DFT results

r2SCAN meta-GGA gives VCu2RbSe2S2 in Ama2 a compression modulus of 26 GPa.
r2SCAN meta-GGA predicts that Cd2Li3SbO6 in Fddd has a compression modulus of 105 GPa.
r2SCAN+U predicts that IrNi12LiO14 in R-3 has a compression modulus of 204 GPa.
r2SCAN+rVV10 gives Ti9GeAs8 in P-6m2 a compression modulus of 128 GPa.
r2SCAN meta-GGA predicts that SrSbO3 in P21/c has a compression modulus of 139 GPa.
r2SCAN+rVV10 predicts that WHgSe2 in P-6m2 has a compression modulus of 44 GPa.
r2SCAN meta-GGA gives Ac3BiSe3 in R3c a compression modulus of 54 GPa.
r2SCAN meta-GGA predicts that Ni2MgEr2 in R-3 has a compression modulus of 72 GPa.
r2SCAN+D4 gives VSr3Se5 in Pnma a compression modulus of 42 GPa.
r2SCAN+U gives MnLiP3O9 in P2_12_12_1 a compression modulus of 79 GPa.
DFT (PBEsol) predicts that CuKSi4O9 in C2/m has a compression modulus of 25 GPa.
r2SCAN meta-GGA predicts that GaAg3Pt3 in P-6m2 has a compression modulus of 143 GPa.